Simulation summary

Calculations on intermetallic Ni3Ag3Sn2 (No. 6) with DFT (PBEsol) yield an E_f of -0.01 eV atom⁻¹.